Computed values

| compound | system | functional | remark | ¹¹⁵In NQCC (C_Q) [MHz] |
|---|---|---|---|---|
| amorphous InGaZnO4 (cooled at 3 K/ps) | In atom (bonded to 4 O at 2.01 to 2.12 Å), defect-free, quenched sample 2 | r2SCAN with semicore states | such values missed their lab check, which had only other elements; a learned potential made the glass | -326 |